First-principles data

[DFT-LDA] Ca₂TeF₂ in P3̄m1 (remark: without LO-TO splitting): top zone-centre optical mode = 320 cm^-1
[PET-MAD-S 1.6 (machine-learned potential)] Mg₄CdHgBe₂Se₈ in Pm (remark: without LO-TO splitting): top zone-centre optical mode = 529 cm^-1
[CHGNet 0.3.0 (machine-learned potential)] CuB₂SiO₆ in R3̄ (remark: without LO-TO splitting): top zone-centre optical mode = 1080 cm^-1
[DFT-LDA] CrNi2Ga in P4/mmm (remark: without LO-TO splitting): top zone-centre optical mode = 294 cm^-1
[rVV10] C₂₀H₈Cl₄N₂ in P2₁/c, under 4 GPa (remark: without LO-TO splitting): top zone-centre optical mode = 3186 cm^-1
[PET-OMAD-S (machine-learned potential)] Pb4SSe2Te in P2/m (remark: without LO-TO splitting): top zone-centre optical mode = 155 cm^-1
[SevenNet-0 (machine-learned potential)] MoRh₆Sn in P4/mmm (remark: without LO-TO splitting): top zone-centre optical mode = 204 cm^-1
[AM05] antiperovskite La₃InN, +4.5% equibiaxial strain in (001), other strain components zero (remark: without LO-TO splitting): top zone-centre optical mode = 299 cm^-1